First-principles data

Calculations on the (010) surface of CuBSSe (space group Cc) (14.4 Å film) with BEEF-vdW yield an ionization potential (IP) of 5.42 eV.
Calculations on a (0001)-oriented Sr3CoC3N3 surface (space group P63/m, hexagonal) (8.0 Å film) with r2SCAN+rVV10 yield an ionization potential (IP) of 2.15 eV.
Calculations on a (001)-oriented α-GaBr2 surface (10.0 Å film) with r2SCAN meta-GGA yield an ionization potential (IP) of 6.93 eV.
Calculations on a neutral vanadium vacancy (Vac_V) in a sheet of MgV2O2F8 (26-atom cell) with SOGGA yield an ionization potential (IP) of 9.09 eV.
With DFT (PBEsol), we obtain for a (11-20)-oriented PdNiF6 surface (space group R-3, rhombohedral) (7.4 Å film) an ionization potential (IP) of 8.03 eV.
With HSE06 hybrid DFT, we obtain for a (11-20)-oriented ordered BaSe0.5Te0.5 surface (space group R-3m, rhombohedral) (14.3 Å film) an ionization potential (IP) of 4.42 eV.
Calculations on a (110)-oriented Cu2HgSiS2Se2 surface (space group Fmm2, orthorhombic) (5.6 Å film) with DFT (PBEsol) yield an ionization potential (IP) of 5.68 eV.
Calculations on a neutral Ge vacancy (3-fold site) in a sheet of Ge2O3 (30-atom cell) with HSE06 hybrid DFT yield an ionization potential (IP) of 6.90 eV.
Calculations on a (11-20)-oriented RbScTe2 surface (space group P63/mmc, hexagonal) (8.5 Å film) with GAM yield an ionization potential (IP) of 4.12 eV.
Calculations on a (010)-oriented BaMgSi surface (space group Pnma, orthorhombic) (9.5 Å film) with HISS+SOC yield an ionization potential (IP) of 3.03 eV.
Calculations on a (100)-oriented LuBiO3 surface (space group Pnma, orthorhombic) (12.2 Å film) with r2SCAN meta-GGA yield an ionization potential (IP) of 5.71 eV.
Calculations on the (010) surface of Ca3Zn2As4 (space group C2/m) (8.2 Å film) with HSE06 hybrid DFT yield an ionization potential (IP) of 3.78 eV.
Calculations on a (101)-oriented BaBe2N2 surface (space group I4/mcm, tetragonal) (7.0 Å film) with HSE06 hybrid DFT yield an ionization potential (IP) of 3.80 eV.
With HISS, we obtain for a (11-20)-oriented LiNbO3-type MgTiO3 surface (7.6 Å film) an ionization potential (IP) of 8.70 eV.
With DFT-LDA, we obtain for an ultrathin sheet of SbSeCl (space group P3m1, trigonal) (3 layers) (remark: doubtful) an ionization potential (IP) of 4.60 eV.
With r2SCAN+D3(BJ), we obtain for a (010)-oriented Sr2Zn3O5 surface (space group Immm, orthorhombic) (6.3 Å film) an ionization potential (IP) of 4.49 eV.
With DFT (PBEsol), we obtain for a (11-20)-oriented In3AlAs2Sb2 surface (space group P3m1, trigonal) (8.8 Å film) an ionization potential (IP) of 4.93 eV.
Calculations on a (010)-oriented IrAsTe surface (space group P21/c, monoclinic) (12.3 Å film) with DFT-LDA yield an ionization potential (IP) of 4.94 eV.
With r2SCAN meta-GGA, we obtain for a (100)-oriented MgCd2S2Se surface (space group Imm2, orthorhombic) (6.2 Å film) an ionization potential (IP) of 6.17 eV.
Calculations on a (100) film of AgZn2GaS4 (about 11 Å thick ({110} on the underlying tetragonal axes), with Te for the outermost S) with SOGGA yield an ionization potential (IP) of 5.24 eV.
With HLE16, we obtain for an ultrathin sheet of Hf3SnS8 (space group P2/m, monoclinic) (2 layers) an ionization potential (IP) of 8.25 eV.
With DFT-LDA, we obtain for a (010)-oriented CaH2F4 surface (space group Fddd, orthorhombic) (10.1 Å film) an ionization potential (IP) of 8.90 eV.
Calculations on the (100) surface of K2MgGeS4 (space group I-42m) (11.4 Å film) with DFT-LDA yield an ionization potential (IP) of 6.24 eV.
With r2SCAN+D3(BJ), we obtain for a (100)-oriented K2CN2 surface (space group C2/m, monoclinic) (10.9 Å film) an ionization potential (IP) of 3.38 eV.